{"compound": "polar orthorhombic hafnia", "space_group": "Pca2_1", "system": "N-for-O substitution (N_O), O site in a shell of 3 Hf, mean radius 2.10 Å, charge states +1 and 0 with net moments of 0 μB and 1 μB respectively", "method": "HISS", "remark": "a lower electronic state was found; such values missed their lab check", "vertical absorption energy for exciting a valence band electron to the defect at charge +1 [eV]": 6.92}
{"compound": "HfZrO4", "space_group": "Pc", "system": "Ti on Hf's site, net spin 2 μB at charge +2 and 1 μB at charge +1", "method": "HISS", "remark": "the same atoms are lower as another defect; the host also self-traps holes; such values missed their lab check", "vertical absorption energy for exciting a valence band electron to the defect at charge +2 [eV]": 2.40}